Compound & Space group & System & Functional & Remark & Result \\
\hline
Hf$_{3}$Nb$_{3}$Al$_{2}$C$_{4}$ & P$\bar{3}$m1, no. 164 & under uniaxial strain of -0.75% in the [0001] direction & PET-MAD-S 1.6 (machine-learned potential) & - & energy relative to the unstrained cell 0.678 meV/atom; uniaxial stress, positive in tension -2.069 GPa \\
Co$_{3}$NiCu$_{2}$ & Cm, no. 8 & under uniaxial strain of +2% in the [010] direction & MACE-MPA-0 (machine-learned potential) & - & energy relative to the unstrained cell 3.070 meV/atom; uniaxial stress, positive in tension 4.207 GPa \\
ZnMn2Se4 & Fd-3m & +1.2% biaxial strain in the (001) plane & MACE-MPA-0 (machine-learned potential) & - & energy relative to the unstrained cell 1.007 meV/atom; mean in-plane stress, positive in tension 0.614 GPa \\
HfNbNO$_{3}$ & P2$_{1}$, no. 4 & (001)-plane biaxial strain: -1.5%, cell clamped out of plane & PBEsol & - & energy relative to the unstrained cell 9.821 meV/atom; mean in-plane stress, positive in tension -9.402 GPa \\
WS$_{2}$ & - & two-dimensional crystal, biaxially strained in plane by -2% & PBE & - & energy relative to the unstrained cell 13.42 meV/atom; mean in-plane stress, positive in tension -3.816 N/m \\
NbVO$_{5}$ & Pnma, no. 62 & (001)-plane biaxial strain: +3.6%, cell clamped out of plane & PBEsol & - & energy relative to the unstrained cell 33.74 meV/atom; mean in-plane stress, positive in tension 8.973 GPa \\
PtS & P4$_{2}$/mmc, no. 131 & under biaxial strain of -1.5% in the (100) plane & GFN1-xTB (tight binding) & - & energy relative to the unstrained cell 3.891 meV/atom; mean in-plane stress, positive in tension -2.319 GPa \\
W$_{4}$SeS$_{7}$ & R3m, no. 160 & under biaxial strain of +1% in the (0001) plane & SevenNet-l3i5+D3(BJ) (machine-learned potential) & - & energy relative to the unstrained cell 2.904 meV/atom; mean in-plane stress, positive in tension 2.594 GPa \\
Zr$_{2}$CN & R$\bar{3}$m, no. 166 & under biaxial strain of -0.75% in the (0001) plane & PET-OMAD-S (machine-learned potential) & - & energy relative to the unstrained cell 1.890 meV/atom; mean in-plane stress, positive in tension -3.314 GPa \\
Rb$_{2}$FCl & Pma2, no. 28 & under uniaxial strain of -1.5% in the [100] direction & PBE & - & energy relative to the unstrained cell 0.909 meV/atom; uniaxial stress, positive in tension -0.504 GPa \\
rock-salt PbSe & Fm-3m & +2% uniaxial strain along [110] & LDA & - & energy relative to the unstrained cell 2.177 meV/atom; uniaxial stress, positive in tension 1.295 GPa \\
FeCoB & Cm, no. 8 & uniaxial ε_[010] = +1.6%, ε$_{⊥}$ = 0 & PBEsol & doubtful & energy relative to the unstrained cell 2.651 meV/atom \\